Simulation summary

When NiCu3 [Pm-3m] is calculated with r2SCAN, the shear modulus is 58 GPa and the Young's modulus is 158 GPa.